{"compound": "Pmc2₁ MgZnO₂ with an Sb-for-Zn substitution level of 3.12% (6.6×10²⁰ cm⁻³)", "system": "ordered alloy, neutral dopant supercell, cell not relaxed after doping (undoped r2SCAN lattice), m site, no spin-orbit", "method": "TASK on r2SCAN geometries", "remark": "not checked against measurements; another form is close in energy, and other methods may prefer it", "Sb p level center in the CB above the VBM [eV]": 5.19, "bottom of the Sb p level in the conduction band (above the valence band edge) [eV]": 4.91, "antimony p band top in the conduction band above the valence band edge [eV]": 5.74, "Sb p level filling (conduction band) [%]": 0.0, "share on Sb of the Sb p level in the conduction band [%]": 40}
{"compound": "AlN(0001) at θ(F) = 0.75 ML with respect to top-layer Al", "system": "ligand transfer F* + BCl3 → Cl* + BFCl2, which hands Cl to a top Al atom (originally bonded to 3 N and 3 F), 1.33 nm² supercell", "method": "r2SCAN+rVV10", "remark": "this method missed its lab check on barriers; a higher saddle may lie on the way; the polar slab has an unscreened field", "intrinsic activation energy (relative to the adsorbed reactant) [eV]": 0.51, "energy of the transition state relative to the isolated reactants [eV]": -1.71, "reverse barrier height referenced to the adsorbed products [eV]": 0.69}
{"compound": "α-quartz germania", "system": "titanium at the germanium position (TiGe), charge +1, spin 1/2, about C1 symmetry, nucleus: Ge with 4 O at 1.73 to 1.76 Å, 4.36 Å from the atom with the most spin", "method": "HSE06 hybrid DFT", "remark": "a lower, rearranged state exists; the isotropic part lacks core polarization", "a_iso(⁷³Ge) [MHz]": 0.83, "⁷³Ge axial hyperfine parameter b (defined by A∥ = a + 2b) [MHz]": -0.02}
{"compound": "decomposition of adsorbed HCOOH to adsorbed HCO and adsorbed OH on the Pt(111) surface", "method": "harmonic transition-state theory on optB88-vdW//rev-vdW-DF2", "remark": "the same calculation in rev-vdW-DF2 missed its lab check on barriers", "log10 of the forward rate constant in s⁻¹ at 200 °C": 3.1, "log10 of the forward rate constant in s⁻¹ at 300 °C": 4.6, "log10 of the forward rate constant in s⁻¹ at 400 °C": 5.7, "log10 of the site-normalized backward rate constant in s⁻¹ at unit coverages, 300 °C": 9.8, "log10 of the reactive sticking probability at 300 °C": -6.4}
{"compound": "amorphous In-Ga-Zn oxide (In:Ga:Zn = 2:3:1)", "system": "In atom (bonded to 6 O; 2.86 Å from the defect) at an O vacancy (charge 0; the missing O was bonded to 1 In and 2 Ga; nearest metals In at 1.6 Å, Ga at 1.8 Å, Ga at 2.1 Å, In at 2.9 Å and In at 3.6 Å)", "method": "LAK on r2SCAN geometries", "remark": "such values missed their lab check, which had only other elements; a learned potential made the glass; the sign means little, as η is near 1", "¹¹⁵In NMR quadrupolar coupling parameter C_Q [MHz]": -58}
{"compound": "decomposition of adsorbed Al(CH₃)Cl to adsorbed AlCl and adsorbed CH₃ on the Rh(100) surface", "method": "r2SCAN+rVV10//rev-vdW-DF2", "remark": "this method puts whole depositions too far uphill", "ΔE of reaction with adsorbates at infinite separation [eV]": -0.48}
{"compound": "aminated monoclinic-phase HfO₂(001) surface with 3.8 nm⁻² bridging NH₂ plus 3.8 nm⁻² bridging OH", "system": "band of the symmetric N-H stretch of weakly hydrogen-bonded NH2 bonded to two Hf (2 modes per cell) at the reacting site after the step N-H* + HfCl4 → N-HfCl3* + HCl, 1.1 nm² surface cell", "method": "r2SCAN+rVV10", "remark": "such values missed their lab check in r2SCAN+rVV10; the product may have lower forms", "harmonic band position averaged over modes with intensities as weights [1/cm]": 3447, "harmonic vibrational frequency upon H-to-D isotopic substitution [1/cm]": 2495}
{"compound": "aqueous deprotonation reaction [Bi(C₄H₄O₆)(H₂O)₅]⁺ → [Bi(C₄H₃O₆)(H₂O)₃] + H⁺ + 2 H₂O", "system": "ligand, in any protonation state: L-tartrate", "method": "ωB97M-V/SMD//B3LYP-D4 with 12 explicit outer waters", "remark": "this method missed its lab check; the method's mean absolute error on like measurements is 1.6 log units", "acid dissociation constant (pKa) at 25 °C": 2.3, "ΔG°_rxn(25 °C) [kJ mol⁻¹]": 12.9}